Calculated properties

Compound & Symmetry & System & Theory & Remark & Result \\
\hline
Al3GaP2Bi2 & C2 & - & rev-vdW-DF2 & - & computed band gap 0.84 eV \\
CoAlSi & F$\bar{4}$3m & - & r2SCAN & - & average DOS within approximately ±0.2 eV of the Fermi level 0.634 states/eV per atom; average electron speed at the Fermi level 5.711 10⁵ m/s; polarization-averaged intraband plasma energy 6.803 eV; directionally averaged resistivity–mean free path product 6.965 10⁻¹⁶ Ω m² \\
PdAuIn2 & P-3m1 & +1.5% biaxial strain in the (0001) plane & r2SCAN & without LO-TO splitting & highest phonon wavenumber at q = 0 (without LO–TO splitting) 197 cm⁻¹ \\
AuAsSe & Cm & - & HSE06+D3(BJ) & - & computed band gap 0.00 eV \\
MnCo & Pm$\bar{3}$m & (110) in-plane biaxial strain of +3.6% & r2SCAN+SOC & - & average DOS within approximately ±0.2 eV of the Fermi level 0.825 states/eV per atom; highest spin magnetic moment among all atomic sites 3.182 Bohr magnetons; magnitude of the largest atomic orbital magnetic moment 0.020 Bohr magnetons \\
Sr$_{3}$InO & Pm$\bar{3}$m & - & SevenNet-0 (machine-learned potential) & - & average volume per atom 28.3 Å^3/atom \\
Au2AgPdIn2 & P-4m2 & - & r2SCAN & without LO-TO splitting & highest phonon wavenumber at q = 0 (without LO–TO splitting) 162 cm⁻¹ \\
ZrPt$_{8}$ & I4/mmm & - & PBEsol & - & average DOS within approximately ±0.2 eV of the Fermi level 0.909 states/eV per atom \\